* Zn2I5Cl (Pmma): r2SCANh theoretical least direct gap 2.13 eV, theoretical band gap with spin-orbit coupling 2.03 eV, density 4.20 g/cm³, energy above competing phases 15 meV/atom
* monoclinic niobium diphosphide (NbP₂) (C2/m, No. 12): r2SCAN, with independent particles film's extinction coefficient k at 365 nm 2.22, film's refractive index n at 365 nm 4.02
* hexagonal NaGaMo₃O₈ (P6₃mc, No. 186): r2SCAN+U shear modulus 74 GPa, Young's modulus 191 GPa
* orthorhombic PtSnO₄ (Cmmm, No. 65): r2SCAN theoretical least direct gap 0.16 eV
* trigonal LuSi₃O (P3̄m1, No. 164), temperature: 300: r2SCAN+rVV10 lattice thermal conductivity along c at 300 K by the Boltzmann equation in r2SCAN 4.51 W/(m K)
* rhombohedral ordered RbNaSnSbBr₀.₅Cl₀.₅ (R3m, No. 160), temperature: 600, bands: hse06, carriers: electrons, doping: 19: strained cells' levels (r2SCAN, without spin-orbit coupling) electrons' deformation potential 2.1 eV
* hexagonal Sc₂AsSe (P6₃/mmc, No. 194), spin-orbit: if heavy: phonons alone in r2SCAN, at 300 K phonon-limited resistivity at 300 K in r2SCAN, with any correction for spin-orbit coupling 26.55 μΩ cm, mean free path of electrons at 300 K in r2SCAN, with any correction for spin-orbit coupling 6.7 nm
* Cs2PbF6 (P-3m1): r2SCAN0 (remark: without LO-TO splitting) top optical phonon 539 cm⁻¹
* Ge2Sb2TeSe4 (P-3m1): HSE06+D3 theoretical band gap 0.4 eV
* Be7SiN6 (P-3m1): r2SCAN net moment 0.0 μB per atom
* monoclinic lithium metaborate (LiBO₂) (P2₁/c, No. 14): r2SCAN+rVV10 energy of formation -2.6 eV per atom [experimental value: formation enthalpy -1032.2 kJ/mol (298.15 K)]
* NaYSnTe3 (Imm2): r2SCAN+rVV10 density 5.39 g/cm³, cohesive energy 3.85 eV/atom
* orthorhombic CuAsTe₂ (Pnma, No. 62), temperature: 600, bands: hse06, carriers: holes, doping: 19: perturbation theory (r2SCAN) electronic permittivity, as AMSET was given it 24.2
* tetragonal CsNbO₂F₂ (I4/mcm, No. 140): r2SCAN volume 18 Å³ per atom
* Rb3ReO5 (P21/c): r2SCAN0 volume 21 Å³ per atom
* tetragonal ordered Zr₀.₂Ti₀.₈C (I4/m, No. 87): r2SCAN energy of formation -0.9 eV per atom